Relaxed structures from a DFT study of the gas-phase protolysis Sc(NH2)2Cl + NH3 → Sc(NH2)3 + HCl

They can include metastable forms and fragments. Learned potentials proposed many of the starting structures.

A free molecule (1 Cl, 4 H, 2 N and 1 Sc atoms, singlet), relaxed in ωB97X-D3(BJ):
8
pbc="F F F"
Sc 0.542 -0.072 0.339
Cl 2.505 -0.327 1.57
N -1.195 0.251 1.214
H -1.355 0.326 2.213
H -2.09 0.372 0.753
N 0.531 -0.165 -1.63
H 1.338 -0.322 -2.224
H -0.277 -0.064 -2.234

The reactants' complex (1 Cl, 7 H, 3 N and 1 Sc atoms, singlet), relaxed in ωB97X-D3(BJ):
12
pbc="F F F"
Sc 0.178 -0.671 -0.042
Cl 1.842 -1.794 1.202
N -1.741 -0.975 0.403
H -2.531 -0.83 -0.215
H -2.088 -1.46 1.223
N 0.527 -0.225 -1.953
H 1.42 -0.308 -2.426
H -0.172 -0.04 -2.664
N 0.588 1.345 0.993
H -0.234 1.682 1.485
H 1.337 1.222 1.669
H 0.873 2.053 0.324
